Task: estimate the DFT (LDA) result for Co4PtNi2 (R3m).
Answer: D(E) averaged from about 0.2 eV below to about 0.2 eV above EF 1.230 states/eV per atom, DOS spin polarization near EF -72.24 % and maximum site-projected spin moment 1.707 μ_B

Task: estimate the DFT-HSE06 result for GdPd2Ga3 (No. 191).
Answer: E_f -0.88 eV per atom

Q: What does TASK give for a film with its surfaces parallel to the (0001) planes of Ba2NiF6 (ca. 9 Å thick, in the ordered crystal's own setting, outermost Ba sites occupied by Pb)?
A: The net magnetization is 0.22 μB per atom.

Q: What does SevenNet-0 (machine-learned potential) give for the neutral point defect V_Sc (14-fold site) in Sc3CoCu2 (No. 65) (24-atom supercell, referenced to the pure elements)?
A: The formation energy E_f is 1.04 eV.